{"compound": "HCHO adsorbed on Ru(0001) precovered with 1.9 chd per nm²", "system": "1.59 nm² cell, chd: 1,3-cyclohexadiene", "method": "rev-vdW-DF2", "minimum adsorbate–surface C–Ru distance [Å]": 2.14, "minimum adsorbate–surface O–Ru distance [Å]": 2.15, "r_max(C–H), adsorbate-internal bonds [Å]": 1.11, "d_C–O of the adsorbed species [Å]": 1.42}